Calculations on Mo(NMe2)4 adsorbed on hydroxylated monoclinic HfO2(-111), with 2.3 terminal OH and 2.3 bridging OH per nm² (coverage 0.76 per nm², intact) with HSE06-D3//r2SCAN+rVV10 (remark: not checked against measurements; not fully relaxed) yield an adsorption energy, negative when adsorption is favourable of -1.78 eV. With r2SCAN+rVV10, we obtain for InCl₃ adsorbed at the bare (101) facet of anatase-phase TiO₂ (coverage 0.86 per nm², intact) (remark: not checked against measurements; counts from the monomer, though the vapour can be largely dimers) an adsorption energy, negative when adsorption is favourable of -2.26 eV. With rev-vdW-DF2//r2SCAN+rVV10, we obtain for H2O adsorbed on β-Si3N4(10-10) with 4.5 NH2 and 4.5 NH per nm² (coverage 0.76 per nm², intact) (remark: not checked against measurements) an adsorption energy, negative when adsorption is favourable of -0.57 eV. With optB88-vdW//rev-vdW-DF2, we obtain for atomic I adsorbed on Al/Ni-terminated NiAl(110) precovered with 3.2 I per nm² (0.94 nm² cell) (remark: the same calculation in rev-vdW-DF2 missed its lab check on clean surfaces) a surface binding energy of the adsorbate, Eb (negative if bound) of -2.76 eV and a change in adsorption energy relative to the clean surface (positive = weaker binding) of -0.09 eV. With ωB97M-V//r2SCAN+rVV10, we obtain for CF4 adsorbed on amorphous SiO2 with 4.1 Si-CH3 per nm² (coverage 0.69 per nm², intact) (remark: not checked against measurements; one small patch, and a learned potential made the glass) an adsorption energy, negative when adsorption is favourable of -0.33 eV. Calculations on B₂H₆ adsorption on clean Ia-3 Y₂O₃(111) (coverage 0.52 per nm², intact) with RPBE-D3//r2SCAN+rVV10 (remark: not checked against measurements; at best metastable, as a reacted form is lower in r2SCAN+rVV10) yield an adsorption energy, negative when adsorption is favourable of -0.58 eV. With RPBE//rev-vdW-DF2, we obtain for surface-bound Al(CH₃CH(CH₂)CH₃)2(acac) on IrAl(110) terminated by both aluminum and iridium atoms (acac: acetylacetonate) (remark: the same calculation in rev-vdW-DF2 missed its lab check) a surface binding energy of the adsorbate, Eb (negative if bound) of 0.79 eV and an energy of formation from Al(s), CH₄(g), H₂O(g) and H₂(g) of 11.71 eV. With r2SCAN+rVV10, we obtain for atomic F adsorbed on Si(111), with one F on each top Si atom (coverage 0.87 per nm²) (remark: not checked against measurements; an idealized termination; a bond of the surface opens) an adsorption energy, negative when adsorption is favourable of -3.55 eV and an adsorption energy relative to ½ F₂ of -2.69 eV. Calculations on TaCl₅ on amorphous Al₂O₃ with 7.2 OH/nm² (coverage 0.90 per nm², intact) with RPBE-D3//r2SCAN+rVV10 (remark: not checked against measurements; one small patch, and a learned potential made the glass; the surface is metastable, as it has a lower form; a bond of the surface opens) yield an adsorption energy, negative when adsorption is favourable of -1.77 eV. With rev-vdW-DF2, we obtain for adsorbed CO on the Ru/Si-terminated (110) surface of CsCl-type RuSi (remark: this method missed its lab check) a surface binding energy of the adsorbate, Eb (negative if bound) of -1.77 eV and a formation energy relative to CH₄(g), H₂O(g) and H₂(g) of 0.98 eV. With optB88-vdW//rev-vdW-DF2, we obtain for Si₂H₆ adsorbed on the TiSi₂ (131) facet terminated by silicon and titanium (C54 structure, a axis shortest, c axis longest) (remark: the same calculation in rev-vdW-DF2 missed its lab check) a surface binding energy of the adsorbate, Eb (negative if bound) of -1.59 eV and a formation energy relative to SiH₄(g) and H₂(g) of -1.46 eV. With rev-vdW-DF2, we obtain for CH2NH adsorbed on Mo/Si-terminated tetragonal MoSi2(110) (remark: this method missed its lab check) a surface binding energy of the adsorbate, Eb (negative if bound) of -2.16 eV and a formation energy relative to CH₄(g), NH₃(g) and H₂(g) of 0.24 eV. With r2SCAN+rVV10, we obtain for H2O adsorbed on bare Ru(0001) (coverage 0.99 per nm², intact) (remark: this method missed its lab check) an adsorption energy, negative when adsorption is favourable of -0.74 eV. Calculations on HfCp(NMe2)3 adsorbed on a free sheet of graphene (coverage 0.77 per nm², intact) with r2SCAN+rVV10 (remark: not checked against measurements) yield an adsorption energy, negative when adsorption is favourable of -0.69 eV. With optB88-vdW//rev-vdW-DF2, we obtain for CO adsorbed on Rh(111) with a precoverage of 4.0 CHC nm⁻² (1.01 nm² cell) (remark: the same calculation in rev-vdW-DF2 missed its lab check on clean surfaces; the surface itself rearranges) a surface binding energy of the adsorbate, Eb (negative if bound) of -2.19 eV and a change in adsorption energy relative to the clean surface (positive = weaker binding) of -0.19 eV. Calculations on pyridine adsorbed on bare Si0.5Ge0.5(100), with buckled dimers (p(2×2)) (coverage 0.82 per nm², intact) with ωB97M-V//r2SCAN+rVV10 (remark: the same calculation in r2SCAN+rVV10 missed its lab check; one random arrangement of the alloy) yield an adsorption energy, negative when adsorption is favourable of -2.02 eV.